compound; space group; functional; result
BaBeSiO4; Cm, #8; DFT-HSE06; formation enthalpy -3.1 eV per atom
Pt2Au; P-3m1, #164; DFT-r2SCAN; "N(E) within ~0.2 eV of EF 1.105 states/eV per atom; mean magnitude of the group velocity on the Fermi surface 4.363 10⁵ m/s; Drude ħω_p (rms average over x, y and z) 7.109 eV; ab-plane unscreened plasma frequency 7.505 eV; unscreened plasma frequency along c 6.239 eV; directionally averaged resistivity–mean free path product 5.796 10⁻¹⁶ Ω m²"